DFT results

## YCuSTe(010) slab [P21/c, #14], film 3.7 angstroms in thickness
HSE06 hybrid DFT results
mean distance to the nearest neighbour: 2.431 Å
distance between the film's outermost nuclei: 3.560 Å
shortest distance between two atoms: 2.277 Å

## Ti2N2S(010) slab [Cmc21, #36], film 5.9 angstroms in thickness
HSE06 hybrid DFT results
mean distance to the nearest neighbour: 1.893 Å
distance between the film's outermost nuclei: 4.952 Å
shortest distance between two atoms: 1.720 Å

## Ti2As(001) slab [Pnma, #62], film 8.1 angstroms in thickness
r2SCAN meta-GGA results
mean distance to the nearest neighbour: 2.565 Å
distance between the film's outermost nuclei: 6.350 Å
shortest distance between two atoms: 2.521 Å

## Y2RhGa3(10-10) slab [P63/mmc, #194], film 14.2 angstroms in thickness
r2SCAN meta-GGA results
mean distance to the nearest neighbour: 2.770 Å
distance between the film's outermost nuclei: 12.90 Å
shortest distance between two atoms: 2.600 Å

## Ba8CuGa2 [C2/m], (001) surface, 15.0 Å film
r2SCAN meta-GGA results
mean distance to the nearest neighbour: 3.399 Å
distance between the film's outermost nuclei: 15.84 Å
shortest distance between two atoms: 3.282 Å

## Au5Al, (10-10) slab, approximately 13 Å in thickness, {11-20}-oriented in the parent hexagonal frame, copper in place of the outermost gold
DFT (PBEsol) results
mean distance to the nearest neighbour: 2.628 Å
height between the outermost atoms: 10.72 Å
distance from a replaced site to the nearest atom of the rest of the film: 2.510 Å

## FrLuS2(11-20) slab [P63/mmc, #194], film 7.9 angstroms in thickness
HSE06 hybrid DFT results
mean distance to the nearest neighbour: 2.801 Å
distance between the film's outermost nuclei: 7.593 Å
shortest distance between two atoms: 2.530 Å

## LaAuCu2(11-20) slab [R3m, #160], film 8.6 angstroms in thickness
r2SCAN meta-GGA results
mean distance to the nearest neighbour: 2.641 Å
distance between the film's outermost nuclei: 6.469 Å
shortest distance between two atoms: 2.441 Å

## Sr5Sn2(001) slab [C2/c, #15], film 8.4 angstroms in thickness
r2SCAN meta-GGA results
mean distance to the nearest neighbour: 3.324 Å
distance between the film's outermost nuclei: 7.058 Å
shortest distance between two atoms: 3.236 Å

## Sr2Pd(101) slab [I4/mcm, #140], film 10.1 angstroms in thickness
r2SCAN meta-GGA results
mean distance to the nearest neighbour: 3.014 Å
distance between the film's outermost nuclei: 8.592 Å
shortest distance between two atoms: 2.872 Å

## SrPd2Ge2(100) slab [I4/mmm, #139], film 8.7 angstroms in thickness
r2SCAN meta-GGA results
mean distance to the nearest neighbour: 2.622 Å
distance between the film's outermost nuclei: 6.853 Å
shortest distance between two atoms: 2.459 Å

## Ca2MgS3(11-20) slab [P-3m1, #164], film 9.7 angstroms in thickness
HSE06 hybrid DFT results
mean distance to the nearest neighbour: 2.643 Å
distance between the film's outermost nuclei: 8.092 Å
shortest distance between two atoms: 2.449 Å

## Cd4ZnSTe4(11-20) slab [R3m, #160], film 6.6 angstroms in thickness
HSE06 hybrid DFT results
mean distance to the nearest neighbour: 2.652 Å
distance between the film's outermost nuclei: 5.089 Å
shortest distance between two atoms: 2.471 Å

## Hf4Fe, (100) slab, ≈12 Å thick, Hf → Sc substitution at the outermost Hf sites
DFT (PBEsol) results
mean distance to the nearest neighbour: 2.639 Å
height between the outermost atoms: 10.65 Å
distance from a replaced site to the nearest atom of the rest of the film: 3.032 Å

## SnGeSSe(100) slab [Pmmn, #59], film 4.0 angstroms in thickness
DFT (PBEsol) results
mean distance to the nearest neighbour: 2.508 Å
distance between the film's outermost nuclei: 2.011 Å
shortest distance between two atoms: 2.424 Å

## ZrRh5In4(110) slab [P4/mmm, #123], film 4.6 angstroms in thickness
r2SCAN meta-GGA results
mean distance to the nearest neighbour: 2.703 Å
distance between the film's outermost nuclei: 2.699 Å
shortest distance between two atoms: 2.610 Å